{"formula": "calcite-type FeBO3", "sg": "R-3c", "xc": "BEEF-vdW", "remark": "in its own antiferromagnetic order", "magnetic moment [μB per atom]": 0.00}
{"formula": "GdScS3", "sg": "Pnma", "xc": "HSE06+D3", "remark": "in its own antiferromagnetic order", "magnetic moment [μB per atom]": 0.00}